Calculated properties

r2SCAN+rVV10 gives a surface N atom (bonded to 3 Al, and to Si of the adsorbate; 0.2 Å above the adsorbate-free surface's top heavy atom) beside reacted SiCl4 (split into Cl3Si (on Al and N) and Cl (on Al)) on clean AlN(10-10) surface (at a coverage of 1.08/nm²) (remark: other products may be lower) a shortest bond length N-Al of 1.99 Å, a longest bond length N-Al of 2.00 Å and a bond length N-Si (to the adsorbate) of 1.71 Å.